## V_Si near the interface of SiO₂ on the polar faces of 4H-SiC, depth 5.8 Å in 4H-SiC from interface 1, Si-face (0001) 4H-SiC/SiO₂, 4-fold C-coordinated site
hybrid DFT (HSE06) results
remark: one site in one model; a metastable level; the defect moves or rebonds away from this site; this method missed its lab check; includes rebonding
vertical (0 → -1) level relative to the valence band maximum of 4H-SiC: 3.01 eV
reorganization energy in the final charge state, q = 0 → -1: 0.54 eV
vertical (-1 → 0) level relative to the valence band maximum of 4H-SiC: 1.22 eV
reorganization energy in the final charge state, q = -1 → 0: 1.25 eV
configuration coordinate displacement ΔQ for the 0/-1 transition: 10.9 amu^½ Å